crystal & space group & theory & theoretical band gap with SOC [eV] & mass per unit volume [g/cm³] & decomposition energy (negative if stable) [meV per atom] \\
\hline
Ba₇SnNb₁₆O₄₈ (barium tin niobium oxide) & Fmm2, orthorhombic & r2SCANh & 2.76 & 5.54 & 41 \\
Zn₈Cu₁₅TlGe₈S₃₂ & P-4, tetragonal & r2SCANh & 1.08 & 4.49 & 43 \\
Mg8Cd4Zn4SeS15 & Cm & r2SCANh & 3.39 & 3.36 & 29 \\
BaMg15C8 & F-43m & r2SCANh & 1.26 & 2.87 & 372 \\